{"compound": "rhombohedral K2Pt(IO3)6", "space_group": "#148", "method": "r2SCAN", "elastic stiffness C11 [GPa]": 63.0, "elastic stiffness C12 [GPa]": 20.5, "elastic stiffness C13 [GPa]": 11.2, "elastic stiffness C33 [GPa]": 51.7, "elastic stiffness C44 [GPa]": 23.3, "elastic stiffness C14 [GPa]": 1.4}
{"compound": "triclinic C34H26Co2N8O10", "space_group": "#2", "method": "r²SCAN+rVV10", "elastic stiffness C24 [GPa]": 5.3, "elastic stiffness C25 [GPa]": -8.2, "elastic stiffness C26 [GPa]": -15.7, "elastic stiffness C34 [GPa]": -6.5, "elastic stiffness C35 [GPa]": -16.6, "elastic stiffness C36 [GPa]": -3.7}
{"compound": "Ca2MgTeO6", "space_group": "C2/m", "method": "r2SCAN", "elastic stiffness C46 [GPa]": -1.1}
{"compound": "monoclinic Hf2Nb2C3", "space_group": "#12", "method": "r2SCAN", "elastic stiffness C46 [GPa]": -11.2}